Calculated properties

Within r²SCAN, N on P's site next to a vacancy of P in zinc-blende InP [F-43m] (charge -1, C1 symmetry) is found to have an average N–In bond length (4 bonds of the defect N, 64-site supercell, single k-point) of 2.248 angstrom and a total spin magnetic moment of 0 Bohr magnetons.